DFT results

Rb₂Pu₂ZrTe₆ [#12] was studied in r²SCAN+rVV10, where its distance to the next valence band of its spin equals 0.17 eV.

Within r2SCAN, MnTiVSe₂S₂ [#8] is found to have a hole mass (along b) of 1.8 m_e, a hole mass (at 10° from the normal to the ab plane) of 4.1 m_e and a hole mass (at 10° from a) of 14 m_e.

Within r2SCAN, LuRh [#221] is found to have an electrons per atom (filled shells, Lu 5d) of 2.0, a band centre from the Fermi level (filled shells, Lu 5d) of -2.83 eV, an electrons per atom (filled shells, Lu 4f) of 14, a band centre from the Fermi level (filled shells, Lu 4f) of -4.60 eV, an electrons per atom (filled shells, Rh 4d) of 8.4 and a band centre from the Fermi level (filled shells, Rh 4d) of -2.72 eV.

Within r2SCAN, Ti₅Rh₄Cu [#123] is found to have a magnetic moment of 0.00 μB per atom.

Within r2SCAN, Fe₃CuSb₁₂ [#148] is found to have a mean Bader charge (Fe) of -0.05 e, a mean Bader charge (Cu) of -0.15 e and a mean Bader charge (Sb) of 0.03 e.

Within r2SCAN, U₃Pt₃Sn₄ [#220] is found to have a field gradient Vzz (Sn) of 3.71 ×10²¹ V/m² and a field gradient's asymmetry (Sn) of 0.53.

MnZrO₃ [#185] was studied in r²SCAN+U, where its mean Bader charge (Mn) equals 1.50 e, its mean Bader charge (Zr) equals 2.66 e and its mean Bader charge (O) equals -1.39 e.

Within r2SCAN, Ba2MgNbO6 [Fm-3m] is found to have a site moments (Nb) of -0.04 μB and a site moments (O) of 0.17 μB.